We ran PBEsol+D3(BJ) on intermetallic Au10ZnAg (C2/m) (remark: doubtful: it includes the strain energy of another functional's geometry) and found that its heat of formation is -0.03 eV/atom.
We ran HISS on Na2HgSiS4 (I-42m) and found that its B0 is 43 GPa.
When Cs2MgC2O6 (R-3m) is calculated with MACE-MPA-0 (machine-learned potential), the min. optical phonon freq. at Γ (imag. as negative) is 46.17 cm-1.
We ran r²SCAN on intermetallic La3Zn2Ga (Cmmm) and found that its mean atomic volume is 26.6 Å^3/atom.
We ran GGA-PBEsol on Mg2ZnC3N6 (C2/m) (remark: doubtful: it relaxed to a cell whose proportions differ from the given one's by over 8%) and found that its CBM effective mass is 0.96 m_e.
We ran r²SCAN on Ir3Cu (R-3m) (on the lattice of Ir3Pt) and found that its theoretical VBM–CBM gap is 0.00 eV.
We ran LAK on VRhGe (vanadium rhodium germanide) (F-43m) and found that its mean atomic volume is 16.5 Å^3/atom.
When intermetallic MgTiAu2 (P6_3/mmc) is calculated with GGA-PBEsol, the min. optical phonon freq. at Γ (imag. as negative) is 34.77 cm-1.
We ran GGA-PBEsol on InGaP2 (Pmn21) and found that its min. optical phonon freq. at Γ (imag. as negative) is 51.57 cm-1, its average lattice thermal conductivity at room temperature is 37.44 W/m-K and its average κL at room temperature (isotopically pure) is 38.35 W/m-K.
We ran rVV10 on Ta2Te (tantalum telluride) (P4/nmm) and found that its theoretical VBM–CBM gap is 0.00 eV.
When intermetallic CaCdYZn (P4mm) (on the lattice of CaMgYZn) is calculated with HSE, the theoretical VBM–CBM gap is 0.00 eV.
When InAl2NAs2 (Immm) is calculated with HSE, the DOS near EF (about ±0.2 eV) is 0.200 states/eV per atom.
When InGa3NAs3 (Pm) (+3% biaxial strain in the (010) plane) is calculated with r2SCAN+D3(BJ), the DOS near EF (about ±0.2 eV) is 0.056 states/eV per atom, the E_strain is 20.20 meV atom⁻¹ and the mean in-plane normal stress in the tension-positive convention is 5.075 GPa.
We ran PET-OMAD-S (machine-learned potential) on intermetallic Hf3Au2 (I4/mmm) and found that its B0 is 126 GPa.
When V3Co4Zn (R-3m) (on the lattice of Ti3Co4Zn) is calculated with GGA-PBEsol, the DOS near EF (about ±0.2 eV) is 0.812 states/eV per atom, the spin polarisation in the vicinity of the Fermi level is 76.15 % and the largest atomic spin magnetic moment is 1.196 Bohr magnetons.
We ran AK13 on ordered CdS0.4Se0.2Te0.4 (R3m) and found that its CBM effective mass is 0.22 m_e.